First-principles data

Formula, Symmetry, Method, Result
GeSiON2, Cm, r²SCAN, shear modulus 83 GPa; modulus of elasticity 202 GPa
ZnCrF5, "C2/c, no. 15", spin-polarised G0W0 from HSE06 (with r²SCAN+U's spin-orbit coupling added), conduction band edge spin splitting (HSE06+G0W0 with SOC) 1.15 eV; HSE06+G0W0 band gap with spin-orbit coupling 7.13 eV; separation between the CBM and the lowest empty d state in spin-orbit-corrected one-shot GW starting from HSE06 0.00 eV
PrPd2P2, "I4/mmm, no. 139", r²SCAN, volume per atom 17.3 Å^3/atom
K2CuAs, "Cmcm, no. 63", r²SCAN+rVV10, shear modulus 12 GPa; modulus of elasticity 31 GPa